Computed values

| Crystal | Symmetry | Theory | Heat of formation [eV/atom] |
|---|---|---|---|
| Mg3ZnTe4 | Cm | BEEF-vdW | -0.78 |